When a (11-20)-oriented surface of trigonal Al3BiAsSb [P3m1, #156] (8.6 Å thin film) is calculated with PBEsol, the electron affinity is 4.18 eV.

We ran LDA on a sheet of rhombohedral CdCl2 (cadmium chloride) [R-3m, #166] (1L) and found that its electron affinity is 4.47 eV.

We ran HSEsol on a neutral Te vacancy in a sheet of Bi2Te2S (35-atom cell) and found that its electron affinity is 4.44 eV.

We ran TPSS on the (0001) surface of α-quartz SiO2 [P3221] (5.5 Å film) and found that its electron affinity is 4.55 eV. In experiments on SiO2 (phase not stated), the electron affinity is 0.9 eV.